{"compound": "ScCu₂InO₄", "space_group": "P3̄m1, no. 164", "system": "(112̄0)-oriented surface, 8.1 Å film", "method": "HSE", "calculated E_gap [eV]": 1.7}
{"compound": "InGaS2", "space_group": "R3m", "system": "sheet, 3 layers", "method": "PBE+D3(BJ)", "me* [m_0]": 0.21}
{"compound": "Ta₃NbN₄O₄", "space_group": "Cm, no. 8", "system": "tantalum-site titanium (site 1 of 3), 1 in 12", "method": "r2SCAN+rVV10", "total spin magnetic moment of the cell [Bohr magnetons]": 0.990, "maximum site-projected spin moment [Bohr magnetons]": 0.210}
{"compound": "InGa₂AlSb₄", "space_group": "Cm, no. 8", "method": "PET-OMAD-S (machine-learned potential)", "atomic volume [Å³/atom]": 30}